[PBEsol ΔSCF on HSE06 geometries] amorphous HfO2 on an amorphous SiO2 substrate, Hf atom (bonded to 6 O at 2.03 to 2.22 Å; 4.9 Å from the defect's centre; 3.2 Å into the amorphous HfO2 from the interface) at interstitial O (charge 0; 0.7 Å into the amorphous SiO2 from the interface) in a stack (remark: atoms' shifts narrowly missed their lab check; one small model of the interface; includes a wider rearrangement of the stack; atoms move off their sites; the frozen core made Hf's shifts 21% too large in test molecules): Hf 4f BE shift vs. the same atom without the defect = -0.04 eV, Hf 4f binding-energy shift excluding final-state screening, vs. the same atom with no defect = -0.04 eV, Hf 4f chemical shift due to final-state effects, relative to the same atom in the defect-free system = 0.00 eV